Simulation summary

Crystal	System	Functional	Remark	Result
amorphous In-Ga-Zn oxide (In:Ga:Zn = 4:2:3)	In atom (bonded to 6 O; 3.94 Å from the defect) at an O vacancy holding two H (charge +2; as one H on metal and a hydroxyl; the missing O was bonded to 3 In; nearest metals In at 2.0 Å, In at 2.2 Å, In at 2.2 Å, Ga at 3.0 Å and Zn at 3.1 Å)	r2SCAN	such values missed their lab check, which had only other elements; a learned potential made the glass	C_Q(¹¹⁵In) -149 MHz; quadrupole asymmetry parameter η 0.04
amorphous In2O3	In atom (bonded to 5 O; 3.40 Å from the defect) at interstitial H (charge -1; as H on metal; nearest metals In at 1.8 Å, In at 2.0 Å, In at 3.1 Å, In at 3.4 Å and In at 3.4 Å)	r2SCAN	such values missed their lab check, which had only other elements; a learned potential made the glass; usually not the lowest form at this charge; includes a lasting rearrangement of the glass	C_Q(¹¹⁵In) -55 MHz; quadrupole asymmetry parameter η 0.41
a-InGaO (In:Ga = 3:1)	In atom (bonded to 6 O; 3.65 Å from the defect) at an O vacancy holding one H (charge -1; as H on metal; the missing O was bonded to 3 In and 1 Ga; nearest metals Ga at 1.6 Å, In at 2.3 Å, In at 2.6 Å, In at 3.0 Å and In at 3.6 Å)	r2SCAN	such values missed their lab check, which had only other elements; a learned potential made the glass; it may ionize in a larger cell; metals trap two of the electrons, and in HSE06 such forms are almost never as stable as charge +1	C_Q(¹¹⁵In) 79 MHz; quadrupole asymmetry parameter η 0.83
amorphous 4:1:1 indium-gallium-zinc oxide	In atom (bonded to 6 O at 2.11 to 2.32 Å), pristine structure from quench run 4	r2SCAN	such values missed their lab check, which had only other elements; a learned potential made the glass	C_Q(¹¹⁵In) -216 MHz; quadrupole asymmetry parameter η 0.59
amorphous In-Ga-Zn oxide (In:Ga:Zn = 3:1:2)	In atom (bonded to 5 O at 2.03 to 2.28 Å), defect-free, quenched sample 6	HSE06 on r²SCAN geometries	such values missed their lab check, which had only other elements; a learned potential made the glass	C_Q(¹¹⁵In) -340 MHz
amorphous 5:1:3 indium-gallium-zinc oxide	In atom (bonded to 5 O; to 6 O without the defect; 2.83 Å from the defect) at interstitial H (charge -1; as a hydroxyl; nearest metals Zn at 2.7 Å, In at 2.8 Å, In at 2.8 Å, In at 2.8 Å and Zn at 2.9 Å)	LAK on r²SCAN geometries	such values missed their lab check, which had only other elements; a learned potential made the glass; it may ionize in a larger cell; metals trap two of the electrons, and in HSE06 such forms are almost never as stable as charge +1; includes a lasting rearrangement of the glass	C_Q(¹¹⁵In) 186 MHz
low-density amorphous InGaZnO₄ (4.75 g/cm³)	In atom (bonded to 6 O; 2.78 Å from the defect) at interstitial H (charge +1; as a hydroxyl; nearest metals In at 2.8 Å, In at 2.8 Å, Ga at 2.8 Å, In at 2.9 Å and Ga at 2.9 Å)	LAK on r²SCAN geometries	such values missed their lab check, which had only other elements; a learned potential made the glass	C_Q(¹¹⁵In) 216 MHz
amorphous 10:1:1 indium-gallium-zinc oxide	In atom (bonded to 5 O; 3.47 Å from the defect) (the higher in coupling of 2 such) at interstitial H (charge -1; as a hydroxyl; nearest metals Zn at 2.5 Å, In at 2.6 Å, In at 2.6 Å, In at 3.0 Å and In at 3.3 Å)	LAK on r²SCAN geometries	such values missed their lab check, which had only other elements; a learned potential made the glass; it may ionize in a larger cell; metals trap two of the electrons, and in HSE06 such forms are almost never as stable as charge +1	C_Q(¹¹⁵In) 186 MHz